Q: What does HSE06 give for the Be–Be complex (Be_Ga–Be_Ga) in zinc blende gallium arsenide (space group No. 216) (remark: shallow levels aren't counted)?
A: The only stable defect charge is -2 e.

Q: What does r²SCAN give for a (001)-oriented LaTiAsO2 surface (space group No. 63) (top layer half a layer of O, then LaAs)?
A: The vacuum work function is 4.0 eV.

Q: What does r2SCAN+rVV10 with HSE06 band edges give for interstitial Sr in Sr4SeS3 (space group C2/m) (in the growth that favours it most) (remark: further charges may be stable)?
A: The charge-state +2 formation energy (EF at the VB maximum) is -1.22 eV and the charge-state +1 formation energy (EF at the VB maximum) is 1.94 eV.

Task: estimate the r²SCAN result for a (110)-oriented rock salt protactinium nitride surface (top layer half a layer of PaN, then PaN).
Answer: vacuum work function 2.6 eV

Q: What does r²SCAN give for a random solid solution of Nb0.233Zr0.767C (space group No. 225)?
A: The average Nb–C nearest-neighbor distance is 2.29 Å and the average Zr–C nearest-neighbor distance is 2.34 Å.

Task: estimate the r²SCAN result for a dilute As solute in Mo5Ge3 (space group I4/mcm) (remark: it replaces Ge; with a chemical potential of -0.14 eV for the replaced atom).
Answer: ΔH_sol (elemental solute reference) 0.14 eV

Task: estimate the HSE06 result for the (001) surface of YScTe3 (space group P21/m) (ending in Te over Y, from the bulk band edges).
Answer: VBM depth below vacuum 6.7 eV

Q: What does r2SCAN with HSE06 band edges give for a missing Sb atom (v_Sb) in half-Heusler YPdSb (in the growth that favours it most)?
A: The ΔHf (EF = E_VBM + Eg/2) is 2.75 eV.